DFT results

Crystal & Space group & Case & Theory & Remark & Surface energy per unit area [J m⁻²] \\
\hline
MgZn2O3 & No. 9 & (010) surface plane, 14.5 Å film & HSE06 & - & 1.2 \\
RbLiGeF6 & No. 149 & (11-20) surface plane, 10.4 Å film & r2SCAN+D3(BJ) & - & 0.7 \\
AuAgIn & I4mm & (100) surface, 10.7 Å film & HISS+SOC & doubtful: it includes the strain energy of another functional's geometry & 0.8 \\
Ag2Cu & No. 129 & (001) surface plane, 11.1 Å film & PET-MAD-S 1.6 (machine-learned potential) & - & 1.0 \\
Hf4AuGeN2 & No. 187 & (11-20) surface plane, 8.0 Å film & r2SCAN & - & 1.9 \\
MgMo2Si2 & No. 127 & (100) surface plane, 9.9 Å film & PBEsol & - & 2.6 \\
Mg3BN3 & No. 123 & (110) surface plane, 10.9 Å film & LDA & doubtful: it includes the strain energy of another functional's geometry & 0.9 \\
Rh5InAl4 & No. 123 & (110) surface plane, 8.4 Å film & PBEsol & - & 2.0 \\
BaIn2Ga & No. 38 & (010) surface plane, 7.6 Å film & HSE06 & doubtful: it includes the strain energy of another functional's geometry & 0.5 \\
laurionite-type SrHOI & - & (110) surface plane, 9.2 Å film & MACE-MPA-0 (machine-learned potential) & - & 0.4 \\
Fe4CoGa & No. 123 & (110) surface plane, 8.1 Å film & PET-OMat-S (machine-learned potential) & - & 1.9 \\
NbNi8 & No. 139 & (100) surface plane, 15.0 Å film & BEEF-vdW & doubtful: it includes the strain energy of another functional's geometry & 2.4 \\